According to r2SCAN+U+rVV10, Br5MnNaSr [C2/c] has an electron band mass of 0.42 m₀.
According to r2SCAN+U, FeInF6 [R-3] has an electron band mass of 49.00 m₀.
At the r2SCAN+rVV10 level, CsGdSeTe [P63mc] shows an electron band mass of 0.58 m₀.
According to r2SCAN+rVV10, antimony selenobromide [Pnma] has an electron band mass of 0.37 m₀.
According to r2SCAN+rVV10, ClPoSb [P63mc] has an electron band mass of 0.13 m₀.
According to DFT (r2SCAN), Ag2I4MoO14 [C2/c] has an electron band mass of 3.20 m₀.
At the r2SCAN+U+rVV10 level, FeO6PbTe2 [C2/c] shows an electron band mass of 1.00 m₀.
At the DFT (r2SCAN) level, GeO2 [Ima2] shows an electron band mass of 0.52 m₀.
At the DFT (r2SCAN) level, BBiGa2O6 [C2/c] shows an electron band mass of 1.90 m₀.
At the r2SCAN+rVV10 level, InTe2Y [P3m1] shows an electron band mass of 1.10 m₀.
According to r2SCAN+rVV10, C18H10F6 [P-1] has an electron band mass of 0.66 m₀.
At the DFT (r2SCAN) level, Bi6IrO12 [R-3] shows an electron band mass of 5.90 m₀.
According to r2SCAN+rVV10, O6Pt2Rh [C2/m] has an electron band mass of 3.60 m₀.
At the DFT (r2SCAN) level, NaO4PbPd [C2/c] shows an electron band mass of 0.86 m₀.
At the r2SCAN+rVV10 level, ordered Y2Se0.5S2.5 [Immm] shows an electron band mass of 0.36 m₀.
At the DFT (r2SCAN) level, SrAlO(BO3) [Pccn] shows an electron band mass of 0.52 m₀.
At the DFT (r2SCAN) level, FeN2Sr2 [C2/m] shows an electron band mass of 1.30 m₀.
At the r2SCAN+rVV10 level, Ba2HIO [C2/m] shows an electron band mass of 1.10 m₀.
At the r2SCAN+rVV10 level, C14H17ClN2OS2 [P-1] shows an electron band mass of 18.00 m₀.
At the DFT (r2SCAN) level, BaK4O12Pu3 [Im-3m] shows an electron band mass of 3.40 m₀.
At the r2SCAN+rVV10 level, Br6Na2Ru [P21/c] shows an electron band mass of 23.00 m₀.
At the r2SCAN+rVV10 level, K2S6Sc2Zr [C2/m] shows an electron band mass of 0.80 m₀.
At the r2SCAN+U level, CaMnP4O12 [C2/c] shows an electron band mass of 0.54 m₀.
According to r2SCAN+rVV10, C5H6BrClN4 [C2/c] has an electron band mass of 17.00 m₀.